When a surface C atom (bonded to 3 H, and to C of the adsorbate; 0.3 Å below the adsorbate-free surface's top heavy atom) beside reacted acetic acid (turned into C3H7O2 (with CH3 from the slab, on Si)) on amorphous SiO2 with 2.1 OSiMe3 and 2.1 OH per nm² (adsorption density 0.69 nm⁻²) is calculated with r2SCAN+rVV10 (remark: one small patch, and a learned potential made the glass; the surface is metastable, as it has a lower form; other products may be lower), the d_C-H is 1.09 Å and the bond length from surface C to adsorbate C is 1.52 Å.